| Formula | System | Method | Remark | Mean cation Bader charge q_Bader in cation plane 1 [e] | Mean cation Bader charge q_Bader in cation plane 2 [e] | Mean cation Bader charge q_Bader in cation plane 3 [e] | Mean cation Bader charge q_Bader in cation plane 4 [e] | Mean cation Bader charge q_Bader in cation plane 5 [e] | Mean cation Bader charge q_Bader in cation plane 6 [e] |
|---|---|---|---|---|---|---|---|---|---|
| shorted metal-ferroelectric-metal structure of Pca2_1 Hf0.5Zr0.5O2(001) with W(110) as top and bottom electrodes | 8 cation planes thick, ordered alloy, at -1% biaxial strain, bcc W strained to fit the film, abrupt single-domain model, polarization counted from cubic fluorite, planes counted from the interface that the polarization points away from | r²SCAN+rVV10 | not checked against measurements | 2.45 | 2.67 | 2.67 | 2.67 | 2.67 | 2.67 |
| shorted metal-ferroelectric-metal structure of Pca2_1 Hf0.5Zr0.5O2(001) with Mo(110) as top and bottom electrodes | 8 cation planes thick, ordered alloy, bcc Mo strained to fit the film, abrupt single-domain model, polarization counted from cubic fluorite, with Y in place of all the outermost cations and 1/2 O removed for each outermost cation at its top interface, polarized toward the top interface, planes counted from the interface that the polarization points away from | r²SCAN+rVV10 | not checked against measurements | 2.43 | 2.67 | 2.67 | 2.67 | 2.67 | 2.67 |
| (0001)-oriented wurtzite Al0.67Sc0.33N between short-circuited titanium-terminated TiN(111) electrodes | 8 cation planes thick, ordered alloy with zigzag chains of the rarer cation, rock-salt TiN strained to fit the film, abrupt single-domain model, with 1 N added for each outermost cation at its top interface, polarized away from the top interface, planes counted from the interface that the polarization points away from | r²SCAN+rVV10 | not checked against measurements; the electrode is strained by up to 5.6%; an electrode reconstructed | 2.22 | 2.23 | 2.23 | 2.23 | 2.23 | 2.23 |
| short-circuited Ir(001)/BaTiO3(001)/Ir(001) capacitor with a tetragonal P4mm film | 16 cation planes thick, ending in TiO2 below and BaO above, fcc Ir strained to fit the film, abrupt single-domain model, polarized away from the top interface, planes counted from the interface that the polarization points away from | r²SCAN+rVV10 | not checked against measurements | 1.47 | 2.26 | 1.56 | 2.29 | 1.56 | 2.29 |
| shorted metal-insulator-metal capacitor with NiAl(110) electrodes and a wurtzite GaN(0001) dielectric | film thickness 8 cation planes, CsCl-type NiAl electrodes strained to the film, sharp interfaces, single domain, plane index increasing in the direction of P | r²SCAN+rVV10 | not checked against measurements | 1.59 | 1.62 | 1.62 | 1.62 | 1.62 | 1.62 |
| orthorhombic (Pca2_1) Hf0.5Zr0.5O2(001) ferroelectric capacitor with O-terminated IrO2(100) electrodes at zero bias | 8 cation planes thick, ordered alloy, rutile IrO2 strained to fit the film, abrupt single-domain model, polarization counted from cubic fluorite, polarized from bottom to top, with one O moved from the film's outermost layer into the electrode at the bottom interface, one per 79 Å², neutral cell, planes counted from the interface that the polarization points away from | r²SCAN+rVV10 | not checked against measurements; the defect is spread over several sites; the film became distorted at an interface | 2.63 | 2.67 | 2.67 | 2.67 | 2.67 | 2.67 |
| short-circuited LaNiO3(001)/HfO2(001)/LaNiO3(001) capacitor with a polar Pca2_1 film and NiO2-terminated electrodes | 8 cation planes thick, cubic perovskite LaNiO3 strained to fit the film, abrupt single-domain model, polarization counted from cubic fluorite, planes counted from the interface that the polarization points away from | r²SCAN+rVV10 | not checked against measurements; the electrode is strained by up to 6.6%; an electrode reconstructed | 2.65 | 2.66 | 2.66 | 2.66 | 2.66 | 2.66 |
| short-circuited Pt(001)/PbTiO3(001)/Pt(001) capacitor with a tetragonal P4mm film | 17 cation planes thick, ending in PbO, at -3% biaxial strain, fcc Pt strained to fit the film, abrupt single-domain model, planes counted from the interface that the polarization points away from | r²SCAN+rVV10 | not checked against measurements | 1.47 | 2.26 | 1.43 | 2.27 | 1.43 | 2.26 |
| parallel-plate capacitor of wurtzite-type AlN(0001) with both Pt(110) plates grounded | single-domain film of 8 cation layers, sharp interfaces, fcc Pt electrodes strained to the film lattice, layer 1 at the interface P points away from | r²SCAN+rVV10 | not checked against measurements; an electrode reconstructed | 2.40 | 2.40 | 2.40 | 2.40 | 2.40 | 2.40 |
| (0001)-oriented wurtzite GaN between short-circuited nitrogen-terminated TiN(111) electrodes | 8-cation-layer film, NaCl-type TiN coherently strained to it, single domain, atomically abrupt interfaces, polarization pointing from layer 1 to the last layer | r²SCAN+rVV10 | not checked against measurements; the electrode is strained by up to 6.6%; an electrode reconstructed | 1.62 | 1.62 | 1.62 | 1.62 | 1.62 | 1.62 |
| a shorted capacitor of polar (Pca21) Hf0.5Zr0.5O2 (001) between O-ended RuO2(100) electrodes | 8 cation planes thick, ordered alloy, rutile RuO2 strained to fit the film, abrupt single-domain model, polarization counted from cubic fluorite, polarized from bottom to top, with one O vacancy in the outermost layer at the top interface, one per 79 Å², neutral cell, planes counted from the interface that the polarization points away from | r²SCAN+rVV10 | not checked against measurements; the film became distorted at an interface | 2.65 | 2.67 | 2.68 | 2.67 | 2.67 | 2.67 |
| shorted capacitor of polar (Pca21) Hf0.5Zr0.5O2 (001) on Ti-ended TiN(111) and under W(110) | 8 cation planes thick, ordered alloy, rock-salt TiN and bcc W strained to fit the film, abrupt single-domain model, polarization counted from cubic fluorite, polarized away from the top interface, planes counted from the interface that the polarization points away from | r²SCAN+rVV10 | not checked against measurements; the film became distorted at an interface | 2.41 | 2.67 | 2.67 | 2.67 | 2.67 | 2.64 |
| parallel-plate capacitor of wurtzite-type Al0.75Y0.25N(0001) with both Cu(111) plates grounded | thickness 8 cation layers, zigzag-chain ordering of the minority cation, fcc-Cu strained to the film's in-plane lattice, single domain, abrupt interfaces, P pointing from the first layer to the last | r²SCAN+rVV10 | not checked against measurements | 2.28 | 2.29 | 2.29 | 2.29 | 2.29 | 2.29 |
| slab of Pca2_1 Hf0.5Zr0.5O2(001) in contact on both sides with the Si face of short-circuited CoSi2(001) electrodes | 10 cation planes thick, ordered alloy, fluorite-type CoSi2 strained to fit the film, abrupt single-domain model, polarization counted from cubic fluorite, planes counted from the interface that the polarization points away from | r²SCAN+rVV10 | not checked against measurements; the electrode is strained by up to 5.1% | 2.59 | 2.67 | 2.67 | 2.67 | 2.67 | 2.67 |
| parallel-plate capacitor of wurtzite-type Al0.75Sc0.25N(0001) with both Mo(110) plates grounded | 8 cation planes thick, ordered alloy with zigzag chains of the rarer cation, bcc Mo strained to fit the film, abrupt single-domain model, planes counted from the interface that the polarization points away from | r²SCAN+rVV10 | not checked against measurements; the electrode is strained by up to 6.3% | 2.23 | 2.26 | 2.26 | 2.26 | 2.26 | 2.26 |
| SrRuO3/t-BaTiO3 (P4mm)/SrRuO3 (001) junction with RuO2-terminated electrodes at zero bias (short circuit) | 17 cation planes thick, ending in BaO, cubic perovskite SrRuO3 strained to fit the film, abrupt single-domain model, with Sr in place of all the outermost cations at its top interface, polarized toward the top interface, planes counted from the interface that the polarization points away from | r²SCAN+rVV10 | not checked against measurements | 1.57 | 2.29 | 1.56 | 2.30 | 1.56 | 2.30 |
| (0001)-oriented wurtzite AlN between short-circuited nickel-terminated NiSi2(001) electrodes | 8 cation planes thick, fluorite-type NiSi2 strained to fit the film, abrupt single-domain model, planes counted from the interface that the polarization points away from | r²SCAN+rVV10 | not checked against measurements; an electrode reconstructed | 2.39 | 2.39 | 2.40 | 2.40 | 2.40 | 2.40 |
| (0001)-oriented wurtzite Al0.67Sc0.33N between short-circuited cobalt-terminated CoAl(001) electrodes | 8 cation planes thick, ordered alloy with zigzag chains of the rarer cation, CsCl-type CoAl strained to fit the film, abrupt single-domain model, planes counted from the interface that the polarization points away from | r²SCAN+rVV10 | not checked against measurements | 2.21 | 2.23 | 2.23 | 2.23 | 2.23 | 2.23 |
| orthorhombic (Pca2_1) Hf0.5Zr0.5O2(001) ferroelectric capacitor with Ti-terminated TiN(111) electrodes at zero bias | 8 cation planes thick, ordered alloy, rock-salt TiN strained to fit the film, abrupt single-domain model, polarization counted from cubic fluorite, with Ti in place of all the outermost cations at its top interface, polarized toward the top interface, planes counted from the interface that the polarization points away from | r²SCAN+rVV10 | not checked against measurements; the film became distorted at an interface | 2.19 | 2.67 | 2.67 | 2.67 | 2.67 | 2.66 |
| orthorhombic (Pca2_1) Hf0.5Zr0.5O2(001) ferroelectric capacitor with B-terminated TiB2(0001) electrodes at zero bias | 8 cation planes thick, ordered alloy, AlB2-type TiB2 strained to fit the film, abrupt single-domain model, polarization counted from cubic fluorite, planes counted from the interface that the polarization points away from | r²SCAN+rVV10 | not checked against measurements | 2.57 | 2.66 | 2.67 | 2.67 | 2.67 | 2.67 |
| parallel-plate capacitor of wurtzite-type Al0.67Sc0.33N(0001) with both Al(111) plates grounded | 8 cation planes thick, ordered alloy with zigzag chains of the rarer cation, fcc Al strained to fit the film, abrupt single-domain model, with 1/3 N removed and 1/3 O added for each outermost cation at its top interface, polarized toward the top interface, planes counted from the interface that the polarization points away from | r²SCAN+rVV10 | not checked against measurements; an electrode reconstructed | 2.22 | 2.23 | 2.22 | 2.23 | 2.23 | 2.23 |
| slab of Pca2_1 ZrO2(111) in contact on both sides with the (111) surface of short-circuited molybdenum electrodes | 6 cation planes thick, bcc Mo strained to fit the film, abrupt single-domain model, polarization counted from cubic fluorite, planes counted from the interface that the polarization points away from | r²SCAN+rVV10 | not checked against measurements; the electrode is strained by up to 6.8% | 2.53 | 2.68 | 2.68 | 2.68 | 2.68 | 2.46 |
| slab of Pca2_1 Hf0.5Zr0.5O2(001) in contact on both sides with the Si face of short-circuited WSi2(001) electrodes | 8 cation planes thick, ordered alloy, tetragonal WSi2 strained to fit the film, abrupt single-domain model, polarization counted from cubic fluorite, planes counted from the interface that the polarization points away from | r²SCAN+rVV10 | not checked against measurements | 2.55 | 2.67 | 2.67 | 2.67 | 2.67 | 2.67 |
| shorted metal/ZnO/metal structure ((0001)-oriented wurtzite film, Ru(0001) electrodes) | 8 cation planes thick, hcp Ru strained to fit the film, abrupt single-domain model, planes counted from the interface that the polarization points away from | r²SCAN+rVV10 | not checked against measurements | 1.25 | 1.26 | 1.27 | 1.27 | 1.27 | 1.26 |